PBE gives TlFeO3 (R-3c) a density of states within about 0.4 eV of the Fermi energy of 0.537 states/eV per atom, a near-E_F spin polarization of -47.45 % and a largest local spin magnetic moment μ_spin of 2.791 μ_B.